DFT results

Calculations on CdGa2O4 (space group Imma) with r2SCAN meta-GGA yield a net magnetic moment of 0.00 μB/atom. Calculations on Sr3B2S6 (space group C2/c) with r2SCAN meta-GGA yield a density of 3.07 g/cm³, an energy above competing phases of -17 meV/atom and a cohesive energy of 4.84 eV/atom. Calculations on BaP8 (space group P-1) with diffusion Monte Carlo on cohesion (with LDA's fixed nodes, against r2SCAN) yield a correction by diffusion Monte Carlo to the cohesive energy of -0.07 eV per atom. With r2SCAN meta-GGA, we obtain for NaCu3Ni4O12 (space group Im-3) a formation energy of -0.90 eV/atom.